First-principles data

formula; case; functional; remark; E_kin of the projectile at 1.2 fs [eV]; E_kin of the projectile at 7.3 fs [eV]; E_kin of the projectile at 13.3 fs [eV]; E_kin of the projectile at 19.5 fs [eV]; E_kin of the projectile at 25.7 fs [eV]; E_kin of the projectile at 32.3 fs [eV]
bare Si(100), with buckled dimers (p(2×2)); one impact of a neutral 50 eV Kr atom, incident along the normal, on a line that passes 1.79 Å from Si at the top and 0.84 Å from Si 1.4 Å below the top, slab at 0 K, depths below the host's highest atom, negative above it; r2SCAN molecular dynamics; one trajectory, not a mean; 50.00; 49.89; 49.38; 47.86; 44.45; 38.52